DFT results

Formula; System; Method; Remark; Quadrupole coupling C_Q of ¹⁷O [MHz]
amorphous InGaZnO4; "O atom (bonded to 1 Ga and 3 Zn; to 1 Ga and 2 Zn without the defect; 3.09 Å from the defect) at an O vacancy holding two H (charge 0; as two H on metals; the missing O was bonded to 2 Ga and 1 Zn; nearest metals Ga at 1.9 Å, Zn at 2.1 Å, Ga at 2.5 Å, Ga at 3.1 Å and Zn at 3.4 Å)"; HSE06 on r2SCAN geometries; "such values missed their lab check; a learned potential made the glass"; 3.47